Computed values

Within r²SCAN, YPt4Ge12 (No. 204) is found to have a mean Bader charge (Y) of 1.80 e, a mean Bader charge (Pt) of -1.02 e and a mean Bader charge (Ge) of 0.19 e.